Simulation summary

DFT (r2SCAN) run on hexagonal La2O3 [P-3m1], Si on La's site next to a vacancy of O, charge +1, at a 4-fold site of O, C1 but nearly Cs symmetry finished: average distance between the defect Si atom and 3 neighboring O atoms = 1.718 Å, net spin magnetic moment = 0 μB
HSE06 at r2SCAN's lattice run on monoclinic hafnium dioxide, Si–W complex (SiHf–WHf), C1 geometry, q = +1 finished: average distance between the defect Si atom and 3 neighboring O atoms = 1.658 Å